DFT results

crystal; space group; method; result
Bi2Se2S; R-3m; r2SCAN+rVV10 shifted to the HSE06 gap; "refractive index for 589 nm light polarised normal to the c axis 5.38; refractive index nc at 589 nm 4.62"
2H-VS2; P6_3/mmc; r2SCAN+rVV10; maximum local spin magnetic moment μ_spin within a sphere 0.91 μB
Sc2Po3; C2/m; r2SCAN+rVV10; "Sc 3d orbital occupancy per atom 1.7; EF-referenced center of mass of the occupied Sc 3d partial DOS -2.50 eV; Po 6p orbital occupancy per atom 4.6; EF-referenced center of mass of the occupied Po 6p partial DOS -2.73 eV"
CrO3; Pmc2_1; r2SCAN+rVV10; "average QTAIM charge of Cr 2.18 e; average QTAIM charge of O -0.73 e"
MgHfV2O6; P1; r2SCAN+U; "minimum V–O interatomic distance 1.94 Å; minimum Hf–O interatomic distance 2.02 Å; minimum Mg–O interatomic distance 2.04 Å"
CuAg2Au9; P4/mmm; r2SCAN; density of states at the Fermi level with spin-orbit coupling 0.27 per eV per atom
Hf3Ge2P; Immm; r2SCAN; "imaginary part of the interband dielectric function at 3 eV 16; imaginary part of the interband dielectric function at 5 eV 13"
BaMgGa3; I-4m2; r2SCAN; "C11 81.7 GPa; C12 31.9 GPa; C13 29.8 GPa; C33 79.0 GPa; C44 46.0 GPa; C66 37.2 GPa"
BaAgPdF6; P1; r2SCAN shifted to the HSE06 gap; "refractive index in the long-wavelength limit 1.80; clamped-ion dielectric permittivity ε(∞) 3.24; RI at 589 nm 1.86; double refraction at long wavelengths 0.071; double refraction for 589 nm light 0.076; Vd 13"
Y2Cu4AuGa3; P-4m2; r2SCAN; bulk elastic modulus 108 GPa
CdAsSe2Cl; C2/m; r2SCAN + SOC; "SOC-induced valence-band spin splitting 0.00 meV; VB spin-splitting coefficient α 0.00 eV Å; spin-orbit-induced spin splitting in the conduction band 0.00 meV; spin-splitting parameter α of the conduction band 0.00 eV Å"
Li3Pm2DyS6; C2/m; r2SCAN; "b-axis electron effective mass 0.45 mₑ; me* along a 0.45 mₑ; electron effective mass perpendicular to the ab plane 0.54 mₑ"
W8Mo2Fe; C2/m; r2SCAN; maximum local spin magnetic moment μ_spin within a sphere 2.68 μB
Rb3ScBi2; Ibam; r2SCAN+rVV10; "electric field gradient (EFG) Vzz at scandium nuclei -1.85 ×10²¹ V/m²; quadrupole asymmetry parameter for scandium 0.38; Sc quadrupolar coupling magnitude 9.82 MHz; highest nuclear quadrupole resonance frequency of scandium 2.07 MHz; electric field gradient (EFG) Vzz at bismuth nuclei 13.8 ×10²¹ V/m²; quadrupole asymmetry parameter for bismuth 0.29"
SmTl; P4/mmm; r2SCAN; absolute local spin moment on Sm with SOC included and 4f moments omitted 0.19 μB
NaUVO6; P2_1/c; r2SCAN; "electric field gradient (EFG) Vzz at vanadium nuclei 1.23 ×10²¹ V/m²; quadrupole asymmetry parameter for vanadium 0.52; V quadrupolar coupling magnitude 1.54 MHz; highest nuclear quadrupole resonance frequency of vanadium 0.321 MHz"
RhSiTe3; R-3; r2SCAN+rVV10 shifted to the HSE06 gap; "refractive index for 589 nm light polarised normal to the c axis 4.68; refractive index nc at 589 nm 3.38"
Ca3Cu2Ga4; C2/m; r2SCAN; ΔHf -0.43 eV per atom
TlAg2CuF8; I-4; r2SCAN; "magnitude of the Cu spin magnetic moment with spin-orbit coupling 0.75 μB; total ms (with SOC) 1.96 μB per formula unit"
Sc2MoIr5B2; P4/mbm; r2SCAN; "average Bader volume of Sc 9.5 Å^3; average Bader volume of Mo 13.4 Å^3; average Bader volume of Ir 18.4 Å^3; average Bader volume of B 6.7 Å^3"
Y3Rh4Sn4; Immm; r2SCAN; "ħω_p 3.21 eV; Fermi velocity vF (rms) 4.08 ×10⁵ m/s; product of electrical resistivity ρ and carrier mean free path λ 20.7 ×10⁻¹⁶ Ω m²; lowest plasma frequency ωp 1.95 eV; max. plasma freq. 4.30 eV; ρλ product along the best axis 12.2 ×10⁻¹⁶ Ω m²"
RbMnPuO6; P312; r2SCAN+U; μ0M 0.31 T
ordered Cr2Ge0.5Si0.5C; P-6m2; r2SCAN; "electric field gradient (EFG) Vzz at carbon nuclei 0.30 ×10²¹ V/m²; quadrupole asymmetry parameter for carbon 0.00"
NaRa4CuO4(CO3)2; I-42m; r2SCAN; "electric field gradient (EFG) Vzz at sodium nuclei 0.54 ×10²¹ V/m²; quadrupole asymmetry parameter for sodium 0.00; Na quadrupolar coupling magnitude 1.35 MHz; highest nuclear quadrupole resonance frequency of sodium 0.674 MHz; electric field gradient (EFG) Vzz at radium nuclei 7.86 ×10²¹ V/m²; quadrupole asymmetry parameter for radium 0.45"
HgZrF6; Fm-3m; r2SCAN; "average QTAIM charge of Hg 1.46 e; average QTAIM charge of Zr 2.90 e; average QTAIM charge of F -0.73 e"
Sr4OBr6; P63mc; r2SCAN + SOC; "SOC-induced valence-band spin splitting 0.00 meV; spin-orbit-induced spin splitting in the conduction band 0.00 meV"
GaHf2Te4; C2/m; r2SCAN+rVV10; bulk elastic modulus 31 GPa
V5Cr4Au; P4/mmm; r2SCAN; "optical reflectivity R at 450 nm 59 %; optical reflectivity R at 550 nm 55 %; optical reflectivity R at 633 nm 50 %; optical reflectivity R at 650 nm 50 %"
Cs2HgZrSe4; Fddd; r2SCAN+rVV10; "electric field gradient (EFG) Vzz at cesium nuclei 3.87 ×10²¹ V/m²; quadrupole asymmetry parameter for cesium 0.17; Cs quadrupolar coupling magnitude 0.321 MHz; highest nuclear quadrupole resonance frequency of cesium 0.069 MHz; electric field gradient (EFG) Vzz at zirconium nuclei -2.08 ×10²¹ V/m²; quadrupole asymmetry parameter for zirconium 0.41"
C12H8FN3; P-1; r2SCAN+rVV10; "pressure coefficient of the band gap dE_g/dP -80.9 meV/GPa; computed band gap volume deformation potential 1.03 eV; computed rate of change of the minimum vertical gap with the natural logarithm of volume 0.90 eV; inverse volume compressibility 12.8 GPa"
Ba3Ga2Bi4; C2/c; r2SCAN+rVV10 shifted to the HSE06 gap; "computed absorption onset relative to the band gap 0.29 eV; direct absorption onset at α = 10 μm⁻¹ 1.32 eV; absorption coefficient at 589 nm from direct transitions 40 per μm; ideal solar conversion efficiency of a 0.5 micron thick PV cell without phonon-assisted absorption 8.3 %"
ReS2O9Cl; P-1; r2SCAN + SOC; "SOC-induced valence-band spin splitting 0.00 meV; VB spin-splitting coefficient α 0.00 eV Å; spin-orbit-induced spin splitting in the conduction band 0.00 meV; spin-splitting parameter α of the conduction band 0.00 eV Å"